Computed values

HSE06 run on gallium oxide (Ga2O3), S_i diffusion, β-phase, charge state +2 (remark: this method missed its lab check) finished: migration barrier (along [0 1 0]) = 0.84 eV
HSE06 run on shimazakiite-4O (calcium pyroborate), (001) surface plane, top layer O, then Ca, from the bulk band edges finished: ionization potential = 7.12 eV
r2SCAN run on L10 MnGa (P4/mmm), dilute Cr solute (remark: it replaces Mn; with a chemical potential of -0.4 eV for the replaced atom) finished: heat of solution from its element = 0.23 eV
HSE06 run on α-molybdenum ditelluride, Pm_Mo center (remark: further charges may be stable) finished: zero phonon line (electron capture at charge 0) = 0.80 eV, relaxation energy (electron capture at charge 0) = 0.07 eV, emission peak if radiative (electron capture at charge 0) = 0.73 eV, emission width at 300 K (electron capture at charge 0) = 0.14 eV
r²SCAN+rVV10 with HSE06 band edges run on hexagonal cadmium telluride (CdTe) (P6422, #181), Li_Cd center, in the growth environment that most promotes this defect finished: formation energy with Fermi level at valence band top (charge 0) = 0.71 eV, formation energy with Fermi level at valence band top (charge -1) = 0.72 eV
r²SCAN with HSE06 band edges run on chalcopyrite MgSnP2, Sn_P center finished: emission width at 300 K (hole capture at charge -1) = 0.25 eV
r²SCAN with HSE06 band edges run on tetragonal CuHg2BS4 (I-4, #82), Si_B center, in the growth environment that most promotes this defect (remark: further charges may be stable) finished: formation energy with Fermi level at valence band top (charge +1) = -0.57 eV, formation energy with Fermi level at valence band top (charge 0) = 0.68 eV
HSE06 run on LiBS2O8 (Pc), (010) surface, ending in half a plane of O over O, O, LiO, S, S, B, O, O, O, O, O, O, O, O, B, S, S, LiO, O, O, 2 O and O, from the bulk band edges finished: electron affinity = 2.03 eV
r2SCAN run on CaBe2Ge2-type UCo2P2, (100) surface plane, top layer UCo2P2, then UCo2P2 finished: surface energy = 1.63 J/m²
r2SCAN run on rhombohedral ScFe6Ge4 (R-3m, #166), (0001) surface plane, top layer Ge, then 3 Fe finished: work function = 4.94 eV
HSE06 run on monoclinic hafnium oxide, Sn_Hf-Sr_Hf (remark: the host may rearrange around Sn_Hf–Sr_Hf(+1); a lower state of Sn_Hf–Sr_Hf(+1) may be missing; shallow levels aren't counted) finished: highest stable charge = 1 e
r2SCAN run on Sc3NiAl3Ge2 (P-62m), (10-10) surface, ending in Sc over Ge finished: outer atoms move out from slab middle (Sc) = -0.13 Å
r²SCAN with HSE06 band edges run on orthorhombic Sr2BN2F (Pnma, #62), V_N center, growth environment most conducive to this defect, lattice site 4c (0.32, 0.25, 0.73) (remark: further charges may be stable) finished: formation energy with Fermi level at valence band top (charge +1) = -1.87 eV, formation energy with Fermi level at valence band top (charge -1) = 4.78 eV, formation energy with Fermi level at valence band top (charge -2) = 8.99 eV
r²SCAN+rVV10 with HSE06 band edges run on WOF4 (I4), interstitial F finished: transition level above valence band (+2/+1) = 1.52 eV, transition level below conduction band (+2/+1) = 4.76 eV, transition level above valence band (+1/0) = 1.66 eV, transition level below conduction band (+1/0) = 4.62 eV, transition level above valence band (0/-1) = 3.34 eV, transition level below conduction band (0/-1) = 2.94 eV
r²SCAN with HSE06 band edges run on rhombohedral Sr3InRhO6 (R-3c, #167), Fe_Rh center finished: unpaired electrons (charge +1) = 2, unpaired electrons (charge 0) = 5
r²SCAN with HSE06 band edges run on monoclinic YScO2(O2) (Cm, #8), F_O center, site at 0.59 0 0.76, multiplicity 2, Wyckoff letter a finished: transition level above valence band (+1/0) = 1.83 eV, transition level below conduction band (+1/0) = 3.62 eV, transition level above valence band (0/-1) = 1.98 eV, transition level below conduction band (0/-1) = 3.47 eV